DFT results

- Zr2CrWTa4C8 (P-1), -1.5% biaxial strain in the (001) plane: DFT-HSE06 net magnetic moment μ 0.14 μB/atom
- Ta₄Fe₂B (Fd3̄m): DFT-PBE net magnetic moment μ 0.00 μB/atom
- NpAlGa (P6/mmm), P6/mmm order with 40% unlike pairs: DFT (LDA) net magnetic moment μ 1.07 μB/atom
- ZrScTi2V2Ru2 (P-4m2): DFT-PBEsol net magnetic moment μ 0.00 μB/atom
- Co₅Pd (P4/mmm), +3% biaxial strain in the (110) plane: SCAN net magnetic moment μ 1.58 μB/atom
- Ruddlesden–Popper Sr₄Cr₃O₁₀, +1.6% biaxial strain in the (001) plane: mBEEF (remark: not the ground state) net magnetic moment μ 0.35 μB/atom
- CuAl2-type iron distannide, -0.8% biaxial strain in the (001) plane: WC net magnetic moment μ 0.47 μB/atom
- PdPtFeTe₆ (P312): DFT-PBEsol net magnetic moment μ 0.05 μB/atom
- Sr₃RuFe₂O₉ (P3̄m1), +1% biaxial strain in the (11-20) plane, other dimensions held: DFT-PBEsol net magnetic moment μ 0.66 μB/atom
- manganese fluorotitanate (P1̄), -3% biaxial strain in the (010) plane, other dimensions held: DFT-PBEsol net magnetic moment μ 0.00 μB/atom
- Pt4NiGa (Cmmm), spins alternating (001) planes: DFT-r2SCAN net magnetic moment μ 0.00 μB/atom
- SrIr₂O₆ (P3̄1m), +0.75% uniaxial strain along [0001]: DFT-HSE06 net magnetic moment μ 0.44 μB/atom